hydroxylated (-111) face of monoclinic-phase HfO2 with singly coordinated OH at 2.3 nm⁻² and bridging OH at 2.3 nm⁻², band of the bend of OH bonded to two Hf (mixed with the skeletal bend at OH bonded to two Hf; symmetric Hf-O stretch of OH bonded to two Hf; the 5th highest in wavenumber of 5 such; 2 modes per cell) at the reacting site after the step O-H* + HfCl4 → O-HfCl3* + HCl, simulation cell of 1.3 nm² by rev-vdW-DF2 (remark: such values missed their lab check in r2SCAN+rVV10; the product may have lower forms; less sure, as it couples to atoms that were held) → intensity-weighted mean harmonic frequency 479 cm^-1
bare (111) face of copper, reaction Hf(NMe2)4 → C8H23HfN4* + H* (by C-H scission; Hf(NMe2)4 = tetrakis(dimethylamido)hafnium) at a full inhibitor layer of pivalic acid (bound by tBuCOOH → C5H9O2* + ½ H2; 3.4 per nm²), supercell area of 1.48 nm² by r²SCAN+rVV10 (remark: not checked against measurements; a product has no bond to the surface, and might desorb; the inhibitors move aside, over an unknown barrier) → final-state energy with products adsorbed, relative to reactants at infinite separation 0.49 eV
non-crystalline Ga2O3, O atom (bonded to 3 Ga; 3.18 Å from the defect) at interstitial H (charge -1; as H on metal; nearest metals Ga at 1.5 Å, Ga at 3.0 Å, Ga at 3.1 Å, Ga at 3.1 Å and Ga at 3.2 Å) by LAK on r²SCAN geometries (remark: such values missed their lab check; a learned potential made the glass; usually not the lowest form at this charge) → ¹⁷O quadrupole coupling constant (C_Q) 4.36 MHz
amorphous indium gallium oxide with an atomic In:Ga ratio of 1:1, 14 O atoms (those within 4 Å of the defect) at interstitial H (charge -1; as H on metal; nearest metals Ga at 1.7 Å, In at 2.0 Å, Ga at 2.7 Å, In at 3.3 Å and In at 3.3 Å) by DFT (r2SCAN) (remark: not checked against measurements; a learned potential made the glass; usually not the lowest form at this charge; without the cell's charged background, about 0.2 eV higher per unit of positive charge) → average initial-state O 1s core-level binding energy shift relative to the same atoms in the defect-free structure -0.19 eV
an adlayer of Me-amd on Al-terminated RuAl(100), 1.07 nm² cell, Me-amd: N,N'-dimethylacetamidinate by RPBE//rev-vdW-DF2 (remark: not checked against measurements; a forced packing, past saturation) → ΔEf per adsorbate at θ = 4.7 nm⁻² (ref. CH4(g), NH3(g), H2(g)) 5.98 eV, ΔEf per adsorbate at θ = 5.6 nm⁻² (ref. CH4(g), NH3(g), H2(g)) 7.19 eV
wurtzite-type GaN with boron substituted on 8.33% of the cation sites, (0001) growth plane, -1% biaxial strain, disorder represented by a single quasi-random Ga44B4N48 supercell by r²SCAN+rVV10 (remark: not checked against measurements) → basal-plane static dielectric constant at fixed strain 9.44, ε33^S (static) 10.89
gas-phase dissociative ionization e⁻ + Ru(allyl)Br(CO)2 → Ru(allyl)(CO)2⁺ + Br + 2 e⁻ by PBE0-D3(BJ)//ωB97X-D3(BJ) (remark: not checked against measurements) → 0 K thermochemical threshold energy 9.91 eV
trivalent silicon center bonded to one Si and two O atoms near the interface in SiO2-covered Si0.75Ge0.25(110) strained to match Si, 1.4 Å into the amorphous SiO2 from interface 1, total charge 0, reaction: Si• + H2O → Si-OH + H by HSE06 + transition-state theory with a kT/h prefactor (remark: one path at one site in one model; the released atom ends up bonded, not free; an end point may not be fully relaxed; more than one step, with one saddle converged; not checked against measurements) → common logarithm of the zero-point-corrected back-reaction rate in s⁻¹ at 125 °C 0.2, common logarithm of the zero-point-corrected back-reaction rate in s⁻¹ at 400 °C 5.6
A-lanthanum oxide, La vacancy, charge 0, spin 1/2, about C1 symmetry, nucleus: La with 7 O at 2.27 to 2.86 Å, 3.35 Å from the atom with the most spin by hybrid DFT (HSE06) (remark: a lower, rearranged state exists; the state is in doubt; the isotropic part lacks core polarization) → eigenvalue of the ¹³⁹La hyperfine interaction tensor with the smallest absolute value -0.09 MHz, middle eigenvalue of the ¹³⁹La hyperfine interaction tensor (ordered by absolute value) 0.27 MHz, largest-magnitude principal value of the ¹³⁹La hyperfine tensor 29.8 MHz
amorphous indium zinc oxide with an atomic In:Zn ratio of 1:2, O atom (of a hydroxyl; neighbours Zn at 1.95 Å (which has 4 O), Zn at 1.99 Å (4 O), Zn at 2.04 Å (4 O); H at 1.030 Å; 1.03 Å from the defect) at interstitial H (charge +1; as a hydroxyl; nearest metals Zn at 2.4 Å, Zn at 2.6 Å, Zn at 2.6 Å, Zn at 2.6 Å and Zn at 2.7 Å) by DFT (r2SCAN) (remark: such values missed their lab check; a learned potential made the glass; the structure isn't a minimum in HSE06) → ¹⁷O quadrupole coupling constant (C_Q) -2.92 MHz, electric field gradient asymmetry parameter 0.31
amorphous InGaZnO4 of low density (5.24 g/cm³), O atom (neighbours Zn at 1.85 Å (which has 3 O), Ga at 1.90 Å (5 O), Ga at 1.95 Å (4 O); 3.53 Å from the defect) at an O vacancy (charge 0; the missing O was bonded to 1 In, 1 Ga and 1 Zn; nearest metals Ga at 1.5 Å, In at 1.9 Å, Zn at 3.0 Å, Zn at 3.4 Å and Zn at 3.7 Å), 1 eV broadening, energy scale calibrated to ZnO's measured peak by r²SCAN with a full core hole (remark: such values missed their lab check; a learned potential made the glass) → leading-edge position of the O K-edge XAS at σ_abs = 0.25 Mb 532.17 eV, centroid energy of the O K-edge absorption spectrum between 528 and 548 eV 538.75 eV, O K-edge XANES peak energy (peak 1 of 3) 534.3 eV, E_peak (O K-edge XAS, 2nd of 3 peaks) 538.2 eV, energy position of peak 3 of 3 in the O K-edge absorption spectrum 544.4 eV
NiAl (space group Pm-3m), free-standing 1.21 nm thick (110) film, 6 atomic layers, with 8.6 N atoms/nm² adsorbed in an ordered layer on the top face, 300 K, current along [1-10] by DFT (r2SCAN) (remark: not checked against measurements; the adsorbed layer is unstable against desorbing as molecules) → ballistic conductance divided by width (Gb/W) 8.24 G₀/nm, ballistic conductance per unit cross-sectional area 0.526 ×10¹⁵ S/m², ballistic G/A as a fraction of the bulk value 0.511, CRTA conductivity divided by the bulk value at identical τ 0.279, ballistic conductance normalized to the clean-film value in the same crystallographic direction 0.601
SiMe3(OMe) adsorbed on bare α-MoO3(010), coverage 0.77 per nm², intact by RPBE-D3//r²SCAN+rVV10 (remark: not checked against measurements; at best metastable, as a reacted form is lower in r2SCAN+rVV10) → adsorption energy E_ads (negative = exothermic) -0.34 eV
cubic SrTiO3 (space group Pm-3m), interstitial H, in the growth that favours it most, with chemical potentials relative to the elements of -0.71 eV for H by r²SCAN with HSE06 band edges + a hydrogenic model with r²SCAN's band mass (remark: a lower state may be missing; not checked against measurements) → formation energy at the VBM for charge state 0 1.99 eV
reaction Ru(Me-amd)2* → Ru(Me-amd)* + Me-amd* on Ru(0001), Me-amd: N,N'-dimethylacetamidinate by r²SCAN+rVV10//rev-vdW-DF2 (remark: the same calculation in rev-vdW-DF2 missed its lab check) → ETS − EIS, with the adsorbed reactant as initial state 0.79 eV
monoclinic ZrO2 (space group P21/c), vanadium (V, which isn't a vacancy) on Zr's site by DD-RSH-CAM (remark: this method missed its lab check on levels) → PL FWHM (300 K, electron capture, initial charge 0) 0.89 eV